DFT results

GGA-PBEsol predicts that nickel has a phonon-limited resistivity along the most conductive direction at 300 K of 1.68 micro-ohm cm, a mean current spin polarization ⟨P⟩ (e-ph scattering only) of 74 %, an unsigned mean current spin polarisation with phonon scattering alone of 74 % and a largest phonon-limited transport spin polarisation along any direction of 74 %.

HSE06 with independent particles gives Cr2Ta2O11 in R-3m an Abbe value based on the HSE06 electronic structure of 14.1, a HSE06 high-frequency dielectric constant in the independent-particle approximation of 4.47 and an α at 193 nm based on the HSE06 electronic structure of 89.48 per μm.

r²SCAN, at 300 K with vibrations gives Sc3Al5O12 in Ia-3d a mean atomic volume at T = 300 K (r²SCAN, lattice vibrations included) of 10.06 Å³/atom.

GGA-PBEsol predicts that Pr3RuGe2 in Pnma has a cell volume per atom of 25 Å³/atom.

r²SCAN predicts that Mn3Ga2Al in P4/mmm has a formation energy of -0.3 eV per atom.

r²SCAN+rVV10 gives cubic dicalcium germanide a calculated density of 2.79 g/cm3, a decomposition energy ΔE_d (compound minus competing phases) of 10 meV atom⁻¹ and a cohesive energy of 3.56 eV per atom.

HSE predicts that Sr3P2O2S6 in C2/m has a formation energy of -1.6 eV per atom.

r²SCAN predicts that the (100) surface of PdSbAs in P213 has an electron work function of 4.8 eV.

r²SCAN gives the (105) surface of Cu6ZnFe2Si3S12 in I-4 (remark: may be polar) a surface energy σ of 0.6 J m-2.

r²SCAN gives Mn2SiO4 in I-42d a maximum local magnetic moment of 4.01 Bohr magnetons, a volume magnetization μ_0M of 0.00 T and a magnetic energy difference ΔE = E_other − E_FM (lowest-energy other order) of -81 meV per magnetic atom. As measured, Mn2SiO4 (tephroite, Pnma) has an ordered moment of 4.33 μB (single crystal, for Mn, 20 K, M2 site, antiferromagnetic component, in applied magnetic field, polarized neutron diffraction).

r²SCAN predicts that MoPd8 in I4/mmm has a phonon-limited resistivity along the most conductive direction at 300 K of 16.68 micro-ohm cm.

r²SCAN+rVV10 predicts that Pr2SiO4(CN2) in P-1 has a calculated density of 5.12 g/cm3 and a decomposition energy ΔE_d (compound minus competing phases) of -31 meV atom⁻¹.

HSE gives Ga4GeAs2Te in I-42m a theoretical energy gap of 1.0 eV.

r²SCAN+rVV10, with independent particles gives ScSbSe in P4/nmm a film extinction coefficient at 193 nm of 1.96 and a film refractive index at 193 nm of 1.39.

r²SCAN+rVV10 gives NiAs-type MgSe in P63/mmc a formation energy of -1.5 eV per atom. When MgSe (NaCl type (B1), Fm-3m) is measured, the formation enthalpy is -272 kJ/mol (298 K).

r²SCAN predicts that the WRh(100) surface in Pmma has an electron work function of 4.8 eV.